Simulation summary

amorphous indium-zinc oxide (2:1 In:Zn), In atom (bonded to 6 O at 2.08 to 2.41 Å) (the lower in coupling of 2 such), defect-free, melt-quenched sample 7
functional: LAK on r²SCAN geometries
remark: such values missed their lab check, which had only other elements; a learned potential made the glass
¹¹⁵In NQCC (C_Q): -326 MHz

amorphous 2:1:2 indium-gallium-zinc oxide, In atom (bonded to 5 O and 1 H; to 6 O without the defect; 1.96 Å from the defect) at an O vacancy holding two H (charge 0; as two H on metals; the missing O was bonded to 3 In and 1 Zn; nearest metals In at 2.0 Å, Zn at 2.1 Å, In at 2.2 Å, In at 2.3 Å and Zn at 3.6 Å)
functional: r2SCAN
remark: such values missed their lab check, which had only other elements; a learned potential made the glass
¹¹⁵In NQCC (C_Q): 204 MHz
quadrupolar asymmetry parameter ηQ: 0.15

amorphous In-Ga-Zn oxide (In:Ga:Zn = 2:1:3), In atom (neighbours O at 2.10, 2.12, 2.20 and 2.28 Å; H at 1.79 Å; nearest metal Ga at 3.15 Å; 1.79 Å from the defect) at an O vacancy holding one H (charge -1; as H on metal; the missing O was bonded to 2 In and 2 Zn; nearest metals Zn at 1.7 Å, In at 1.8 Å, Zn at 2.0 Å, In at 2.4 Å and In at 3.5 Å)
functional: LAK on r²SCAN geometries
remark: such values missed their lab check, which had only other elements; a learned potential made the glass; it may ionize in a larger cell; metals trap two of the electrons, and in HSE06 such forms are almost never as stable as charge +1
¹¹⁵In NQCC (C_Q): -150 MHz
quadrupolar asymmetry parameter ηQ: 0.39

amorphous In-Zn oxide (In:Zn = 1:1), In atom (bonded to 6 O; 3.81 Å from the defect) at an O vacancy with one H 4.6 Å away (charge -1; as H on metal; the missing O was bonded to 3 In and 1 Zn; the metals nearest to the vacant site are In at 1.7 Å, In at 2.3 Å, In at 2.5 Å, In at 2.5 Å and Zn at 3.5 Å)
functional: r2SCAN
remark: such values missed their lab check, which had only other elements; a learned potential made the glass; it may ionize in a larger cell; metals trap two of the electrons, and in HSE06 such forms are almost never as stable as charge +1
¹¹⁵In NQCC (C_Q): 230 MHz
quadrupolar asymmetry parameter ηQ: 0.85